According to HSE06 hybrid DFT, interstitial O near the interface of SiO2 on GaN(1-100) (0.7 Å into the amorphous SiO2 from interface 1, bonded to 2 Ga + 1 Si at charge +2, bonded to 1 Ga + 1 Si at charge -2) (remark: one site in one model; includes a wider rearrangement of the stack; the defect moves or rebonds away from this site; this method missed its lab check) has a +1/0 trap level above the valence band edge of amorphous SiO2 of 1.94 eV and a trap depth below the conduction band of amorphous SiO2, +1/0 transition of 5.54 eV.